Simulation summary

r²SCAN+rVV10 run on free-standing ZrO2 slab (parent phase: polar orthorhombic Pca21, orientation: (111), cation layers: 2), P along c, adsorption of 1 OH⁻ on the P+ surface and 1 H⁺ on the P− surface per 46 Å² (remark: not checked against measurements) finished: change from the bulk in the spacing between cation layers 1 and 2 (counted from the polarization's positive face) = 0.2 %